## orthorhombic BaPtAs2 in Cmcm
PBEsol + SOC results
temperature coefficient of resistivity at 300 K: 0.35 % per K
specific electrical resistance at 77 K: 8.2 μΩ·cm
300 K resistivity of a 8 nm line along the most conductive of the three axes: 41 μΩ·cm
current-weighted average electron MFP ⟨ℓ⟩ at 300 K: 5.6 nm
Drude scattering time τ at 300 K: 8.5 fs
Wiedemann–Franz estimate of κ_e at T = 300 K: 17 W/(m K)

## Mg6Al7 in R-3m
r²SCAN results
temperature coefficient of resistivity at 300 K: 0.38 % per K
specific electrical resistance at 77 K: 1.2 μΩ·cm
300 K resistivity of a 8 nm line along the most conductive of the three axes: 18 μΩ·cm
current-weighted average electron MFP ⟨ℓ⟩ at 300 K: 12 nm
Drude scattering time τ at 300 K: 12 fs
Wiedemann–Franz estimate of κ_e at T = 300 K: 76 W/(m K)

## ScO in Pmmn
r²SCAN results
temperature coefficient of resistivity at 300 K: 0.44 % per K
specific electrical resistance at 77 K: 2.9 μΩ·cm
300 K resistivity of a 8 nm line along the most conductive of the three axes: 49 μΩ·cm
current-weighted average electron MFP ⟨ℓ⟩ at 300 K: 8.7 nm
Drude scattering time τ at 300 K: 22 fs
Wiedemann–Franz estimate of κ_e at T = 300 K: 18 W/(m K)

## YV6Ge6 in P6/mmm
r²SCAN results
temperature coefficient of resistivity at 300 K: 0.39 % per K
specific electrical resistance at 77 K: 4.0 μΩ·cm
300 K resistivity of a 8 nm line along the most conductive of the three axes: 48 μΩ·cm
current-weighted average electron MFP ⟨ℓ⟩ at 300 K: 10 nm
Drude scattering time τ at 300 K: 25 fs
Wiedemann–Franz estimate of κ_e at T = 300 K: 21 W/(m K)

## NiAs-type NiSb
r²SCAN results
temperature coefficient of resistivity at 300 K: 0.36 % per K
specific electrical resistance at 77 K: 1.4 μΩ·cm
300 K resistivity of a 8 nm line along the most conductive of the three axes: 22 μΩ·cm
current-weighted average electron MFP ⟨ℓ⟩ at 300 K: 13 nm
Drude scattering time τ at 300 K: 14 fs
Wiedemann–Franz estimate of κ_e at T = 300 K: 88 W/(m K)

## orthorhombic Sc2SbSe in Pmmn
PBEsol + SOC results
temperature coefficient of resistivity at 300 K: 0.37 % per K
specific electrical resistance at 77 K: 3.6 μΩ·cm
300 K resistivity of a 8 nm line along the most conductive of the three axes: 36 μΩ·cm
current-weighted average electron MFP ⟨ℓ⟩ at 300 K: 7.6 nm
Drude scattering time τ at 300 K: 17 fs
Wiedemann–Franz estimate of κ_e at T = 300 K: 27 W/(m K)

## LuAu4 in I4/m
PBEsol + SOC results
temperature coefficient of resistivity at 300 K: 0.34 % per K
specific electrical resistance at 77 K: 2.3 μΩ·cm
300 K resistivity of a 8 nm line along the most conductive of the three axes: 24 μΩ·cm
current-weighted average electron MFP ⟨ℓ⟩ at 300 K: 17 nm
Drude scattering time τ at 300 K: 19 fs
Wiedemann–Franz estimate of κ_e at T = 300 K: 68 W/(m K)

## YHg3 in P63/mmc
r²SCAN results
temperature coefficient of resistivity at 300 K: 0.34 % per K
specific electrical resistance at 77 K: 6.2 μΩ·cm
300 K resistivity of a 8 nm line along the most conductive of the three axes: 42 μΩ·cm
current-weighted average electron MFP ⟨ℓ⟩ at 300 K: 5.3 nm
Drude scattering time τ at 300 K: 6.7 fs
Wiedemann–Franz estimate of κ_e at T = 300 K: 27 W/(m K)

## tetragonal CaCu4P2 in P42/mnm
r²SCAN results
temperature coefficient of resistivity at 300 K: 0.38 % per K
specific electrical resistance at 77 K: 2.2 μΩ·cm
300 K resistivity of a 8 nm line along the most conductive of the three axes: 21 μΩ·cm
current-weighted average electron MFP ⟨ℓ⟩ at 300 K: 20 nm
Drude scattering time τ at 300 K: 30 fs
Wiedemann–Franz estimate of κ_e at T = 300 K: 43 W/(m K)

## C14 Laves phase ScRe2
PBEsol + SOC results
temperature coefficient of resistivity at 300 K: 0.36 % per K
specific electrical resistance at 77 K: 5.8 μΩ·cm
300 K resistivity of a 8 nm line along the most conductive of the three axes: 47 μΩ·cm
current-weighted average electron MFP ⟨ℓ⟩ at 300 K: 4.3 nm
Drude scattering time τ at 300 K: 9.0 fs
Wiedemann–Franz estimate of κ_e at T = 300 K: 19 W/(m K)

## tetragonal LaCu2GaSi in P4/nmm
r²SCAN results
temperature coefficient of resistivity at 300 K: 0.36 % per K
specific electrical resistance at 77 K: 2.9 μΩ·cm
300 K resistivity of a 8 nm line along the most conductive of the three axes: 31 μΩ·cm
current-weighted average electron MFP ⟨ℓ⟩ at 300 K: 8.5 nm
Drude scattering time τ at 300 K: 11 fs
Wiedemann–Franz estimate of κ_e at T = 300 K: 42 W/(m K)

## tetragonal ZrSnTe in P4/nmm
r²SCAN results
temperature coefficient of resistivity at 300 K: 0.36 % per K
specific electrical resistance at 77 K: 5.3 μΩ·cm
300 K resistivity of a 8 nm line along the most conductive of the three axes: 66 μΩ·cm
current-weighted average electron MFP ⟨ℓ⟩ at 300 K: 14 nm
Drude scattering time τ at 300 K: 32 fs
Wiedemann–Franz estimate of κ_e at T = 300 K: 23 W/(m K)

## tetragonal Er2CdGe2 in P4/mbm
r²SCAN results
temperature coefficient of resistivity at 300 K: 0.35 % per K
specific electrical resistance at 77 K: 6.7 μΩ·cm
300 K resistivity of a 8 nm line along the most conductive of the three axes: 46 μΩ·cm
current-weighted average electron MFP ⟨ℓ⟩ at 300 K: 9.1 nm
Drude scattering time τ at 300 K: 14 fs
Wiedemann–Franz estimate of κ_e at T = 300 K: 20 W/(m K)

## CaZnSn in P63mc
PBEsol + SOC results
temperature coefficient of resistivity at 300 K: 0.35 % per K
specific electrical resistance at 77 K: 4.9 μΩ·cm
current-weighted average electron MFP ⟨ℓ⟩ at 300 K: 26 nm
Drude scattering time τ at 300 K: 38 fs
Wiedemann–Franz estimate of κ_e at T = 300 K: 27 W/(m K)
ħω_p: 2.2 eV

## orthorhombic HfAu3 in Pmmn
r²SCAN results
temperature coefficient of resistivity at 300 K: 0.34 % per K
specific electrical resistance at 77 K: 4.5 μΩ·cm
300 K resistivity of a 8 nm line along the most conductive of the three axes: 24 μΩ·cm
current-weighted average electron MFP ⟨ℓ⟩ at 300 K: 7.2 nm
Drude scattering time τ at 300 K: 10 fs
Wiedemann–Franz estimate of κ_e at T = 300 K: 35 W/(m K)

## tetragonal NiIr8 in I4/mmm
PBEsol + SOC results
temperature coefficient of resistivity at 300 K: 0.36 % per K
specific electrical resistance at 77 K: 2.8 μΩ·cm
300 K resistivity of a 8 nm line along the most conductive of the three axes: 26 μΩ·cm
current-weighted average electron MFP ⟨ℓ⟩ at 300 K: 4.2 nm
Drude scattering time τ at 300 K: 9.3 fs
Wiedemann–Franz estimate of κ_e at T = 300 K: 39 W/(m K)

## tetragonal SrPtSi3 in I4mm
r²SCAN results
temperature coefficient of resistivity at 300 K: 0.39 % per K
specific electrical resistance at 77 K: 2.7 μΩ·cm
300 K resistivity of a 8 nm line along the most conductive of the three axes: 37 μΩ·cm
current-weighted average electron MFP ⟨ℓ⟩ at 300 K: 7.7 nm
Drude scattering time τ at 300 K: 9.2 fs
Wiedemann–Franz estimate of κ_e at T = 300 K: 32 W/(m K)

## hexagonal Hf6NiSb2 in P-62m
r²SCAN results
temperature coefficient of resistivity at 300 K: 0.35 % per K
specific electrical resistance at 77 K: 8.4 μΩ·cm
300 K resistivity of a 8 nm line along the most conductive of the three axes: 21 μΩ·cm
current-weighted average electron MFP ⟨ℓ⟩ at 300 K: 4.3 nm
Drude scattering time τ at 300 K: 9.8 fs
Wiedemann–Franz estimate of κ_e at T = 300 K: 16 W/(m K)

## orthorhombic Sc3Ge7 in Cmmm
r²SCAN results
temperature coefficient of resistivity at 300 K: 0.36 % per K
specific electrical resistance at 77 K: 4.8 μΩ·cm
300 K resistivity of a 8 nm line along the most conductive of the three axes: 36 μΩ·cm
current-weighted average electron MFP ⟨ℓ⟩ at 300 K: 6.2 nm
Drude scattering time τ at 300 K: 7.7 fs
Wiedemann–Franz estimate of κ_e at T = 300 K: 25 W/(m K)

## orthorhombic Zr3InN in Cmcm
r²SCAN results
temperature coefficient of resistivity at 300 K: 0.38 % per K
specific electrical resistance at 77 K: 4.7 μΩ·cm
300 K resistivity of a 8 nm line along the most conductive of the three axes: 24 μΩ·cm
current-weighted average electron MFP ⟨ℓ⟩ at 300 K: 5.5 nm
Drude scattering time τ at 300 K: 12 fs
Wiedemann–Franz estimate of κ_e at T = 300 K: 22 W/(m K)

## BaRh2P2 in I4/mmm
r²SCAN results
temperature coefficient of resistivity at 300 K: 0.37 % per K
specific electrical resistance at 77 K: 5.3 μΩ·cm
300 K resistivity of a 8 nm line along the most conductive of the three axes: 42 μΩ·cm
current-weighted average electron MFP ⟨ℓ⟩ at 300 K: 4.2 nm
Drude scattering time τ at 300 K: 7.5 fs
Wiedemann–Franz estimate of κ_e at T = 300 K: 20 W/(m K)

## orthorhombic ThCo in Cmcm
r²SCAN results
temperature coefficient of resistivity at 300 K: 0.34 % per K
specific electrical resistance at 77 K: 3.7 μΩ·cm
300 K resistivity of a 8 nm line along the most conductive of the three axes: 23 μΩ·cm
current-weighted average electron MFP ⟨ℓ⟩ at 300 K: 6.2 nm
Drude scattering time τ at 300 K: 9.2 fs
Wiedemann–Franz estimate of κ_e at T = 300 K: 41 W/(m K)

## tetragonal LaRuSi3 in I4mm
r²SCAN results
temperature coefficient of resistivity at 300 K: 0.38 % per K
specific electrical resistance at 77 K: 3.4 μΩ·cm
300 K resistivity of a 8 nm line along the most conductive of the three axes: 34 μΩ·cm
current-weighted average electron MFP ⟨ℓ⟩ at 300 K: 6.9 nm
Drude scattering time τ at 300 K: 9.9 fs
Wiedemann–Franz estimate of κ_e at T = 300 K: 27 W/(m K)

## froodite (PdBi2)
PBEsol + SOC results
temperature coefficient of resistivity at 300 K: 0.34 % per K
specific electrical resistance at 77 K: 10 μΩ·cm
300 K resistivity of a 8 nm line along the most conductive of the three axes: 48 μΩ·cm
current-weighted average electron MFP ⟨ℓ⟩ at 300 K: 5.1 nm
Drude scattering time τ at 300 K: 8.0 fs
Wiedemann–Franz estimate of κ_e at T = 300 K: 17 W/(m K)

## 4H-Au
r²SCAN results
temperature coefficient of resistivity at 300 K: 0.34 % per K
specific electrical resistance at 77 K: 0.71 μΩ·cm
300 K resistivity of a 8 nm line along the most conductive of the three axes: 9.7 μΩ·cm
current-weighted average electron MFP ⟨ℓ⟩ at 300 K: 28 nm
Drude scattering time τ at 300 K: 19 fs
Wiedemann–Franz estimate of κ_e at T = 300 K: 230 W/(m K)

## orthorhombic TmPtAl in Pnma
r²SCAN results
temperature coefficient of resistivity at 300 K: 0.36 % per K
specific electrical resistance at 77 K: 5.1 μΩ·cm
300 K resistivity of a 8 nm line along the most conductive of the three axes: 37 μΩ·cm
current-weighted average electron MFP ⟨ℓ⟩ at 300 K: 8.0 nm
Drude scattering time τ at 300 K: 12 fs
Wiedemann–Franz estimate of κ_e at T = 300 K: 27 W/(m K)

## C49 HfSi2
PBEsol + SOC results
temperature coefficient of resistivity at 300 K: 0.40 % per K
specific electrical resistance at 77 K: 1.9 μΩ·cm
300 K resistivity of a 8 nm line along the most conductive of the three axes: 31 μΩ·cm
current-weighted average electron MFP ⟨ℓ⟩ at 300 K: 14 nm
Drude scattering time τ at 300 K: 20 fs
Wiedemann–Franz estimate of κ_e at T = 300 K: 42 W/(m K)

## LaMg7Zn5 in Imm2
r²SCAN results
temperature coefficient of resistivity at 300 K: 0.36 % per K
specific electrical resistance at 77 K: 2.4 μΩ·cm
300 K resistivity of a 8 nm line along the most conductive of the three axes: 16 μΩ·cm
current-weighted average electron MFP ⟨ℓ⟩ at 300 K: 15 nm
Drude scattering time τ at 300 K: 17 fs
Wiedemann–Franz estimate of κ_e at T = 300 K: 52 W/(m K)

## orthorhombic CaAuSn in Imm2
r²SCAN results
temperature coefficient of resistivity at 300 K: 0.35 % per K
specific electrical resistance at 77 K: 7.1 μΩ·cm
300 K resistivity of a 8 nm line along the most conductive of the three axes: 43 μΩ·cm
current-weighted average electron MFP ⟨ℓ⟩ at 300 K: 9.5 nm
Drude scattering time τ at 300 K: 11 fs
Wiedemann–Franz estimate of κ_e at T = 300 K: 21 W/(m K)

## Ca2Pt2Cd in Immm
PBEsol + SOC results
temperature coefficient of resistivity at 300 K: 0.35 % per K
specific electrical resistance at 77 K: 2.4 μΩ·cm
300 K resistivity of a 8 nm line along the most conductive of the three axes: 21 μΩ·cm
current-weighted average electron MFP ⟨ℓ⟩ at 300 K: 14 nm
Drude scattering time τ at 300 K: 19 fs
Wiedemann–Franz estimate of κ_e at T = 300 K: 59 W/(m K)

## CaAu4Cd2 in I4/mmm
PBEsol + SOC results
temperature coefficient of resistivity at 300 K: 0.34 % per K
specific electrical resistance at 77 K: 2.9 μΩ·cm
300 K resistivity of a 8 nm line along the most conductive of the three axes: 30 μΩ·cm
current-weighted average electron MFP ⟨ℓ⟩ at 300 K: 13 nm
Drude scattering time τ at 300 K: 14 fs
Wiedemann–Franz estimate of κ_e at T = 300 K: 54 W/(m K)

## orthorhombic Cu3Si in Imm2
r²SCAN results
temperature coefficient of resistivity at 300 K: 0.38 % per K
specific electrical resistance at 77 K: 0.86 μΩ·cm
300 K resistivity of a 8 nm line along the most conductive of the three axes: 13 μΩ·cm
current-weighted average electron MFP ⟨ℓ⟩ at 300 K: 16 nm
Drude scattering time τ at 300 K: 14 fs
Wiedemann–Franz estimate of κ_e at T = 300 K: 110 W/(m K)